Calculated properties

[HSE06 on r2SCAN geometries] amorphous In-Ga-Zn oxide (In:Ga:Zn = 1:3:6), O atom (bonded to 1 Ga and 2 Zn; 3.82 Å from the defect) at an O vacancy (charge 0; the missing O was bonded to 1 Ga and 2 Zn; nearest metals Ga at 1.5 Å, Zn at 1.6 Å, Zn at 2.6 Å, Ga at 2.9 Å and Zn at 3.7 Å) (remark: such values missed their lab check; a learned potential made the glass; includes a lasting rearrangement of the glass): C_Q(¹⁷O) = 4.72 MHz
[r2SCAN meta-GGA] amorphous In-Ga mixed oxide with a molar In-to-Ga ratio of 3:1, O atom (bonded to 2 In and 1 Ga; 3.48 Å from the defect) at an O vacancy (charge +2; the missing O was bonded to 2 In and 1 Ga; nearest metals In at 2.4 Å, In at 2.5 Å, Ga at 3.0 Å, In at 3.2 Å and Ga at 3.4 Å) (remark: such values missed their lab check; a learned potential made the glass): C_Q(¹⁷O) = 5.79 MHz, EFG tensor asymmetry = 0.23
[HSE06 on r2SCAN geometries] amorphous InGaZnO4 of low density (5.53 g/cm³), O atom (bonded to 1 In, 1 Ga and 1 Zn at 1.91 to 2.06 Å), defect-free, quenched sample 1 (remark: such values missed their lab check; a learned potential made the glass): C_Q(¹⁷O) = 3.42 MHz
[r2SCAN meta-GGA] amorphous In-Ga-Zn oxide (In:Ga:Zn = 1:2:1), O atom (bonded to 2 In and 1 Ga; 3.23 Å from the defect) at interstitial H (charge -1; as H on metal; nearest metals In at 1.8 Å, In at 2.6 Å, In at 3.2 Å, In at 3.4 Å and Ga at 3.4 Å) (remark: such values missed their lab check; a learned potential made the glass; usually not the lowest form at this charge): C_Q(¹⁷O) = 4.08 MHz, EFG tensor asymmetry = 0.36
[r2SCAN meta-GGA] amorphous In-Ga-Zn-O (In:Ga:Zn = 1:1:2), O atom (bonded to 3 In and 1 Zn at 2.05 to 2.49 Å), defect-free, quenched sample 5 (remark: such values missed their lab check; a learned potential made the glass): C_Q(¹⁷O) = 3.47 MHz, EFG tensor asymmetry = 0.67
[r2SCAN meta-GGA] amorphous In-Ga mixed oxide with a molar In-to-Ga ratio of 2:1, O atom (bonded to 2 In and 2 Ga; to 1 In and 2 Ga without the defect; 3.48 Å from the defect) at interstitial H (charge -1; as a hydroxyl; nearest metals Ga at 2.3 Å, In at 2.6 Å, Ga at 2.7 Å, In at 3.0 Å and Ga at 3.5 Å) (remark: such values missed their lab check; a learned potential made the glass; it may ionize in a larger cell; metals trap two of the electrons, and in HSE06 such forms are almost never as stable as charge +1; includes a lasting rearrangement of the glass; the sign means little, as η is near 1): C_Q(¹⁷O) = 2.97 MHz, EFG tensor asymmetry = 0.97
[HSE06 on r2SCAN geometries] amorphous In-Ga-Zn-O (In:Ga:Zn = 2:2:1), O atom (bonded to 3 Ga at 1.86 to 1.96 Å), defect-free, quenched sample 5 (remark: such values missed their lab check; a learned potential made the glass): C_Q(¹⁷O) = -2.92 MHz
[LAK on r2SCAN geometries] amorphous In-Ga-Zn-O (In:Ga:Zn = 4:2:3), O atom (bonded to 2 In, 1 Ga and 1 Zn; 2.54 Å from the defect) at an O vacancy holding one H (charge -1; as H on metal; the missing O was bonded to 1 In, 1 Ga and 2 Zn; nearest metals Zn at 1.6 Å, In at 2.0 Å, In at 2.2 Å, Zn at 2.3 Å and Ga at 3.0 Å) (remark: such values missed their lab check; a learned potential made the glass; it may ionize in a larger cell; metals trap two of the electrons, and in HSE06 such forms are almost never as stable as charge +1): C_Q(¹⁷O) = 2.37 MHz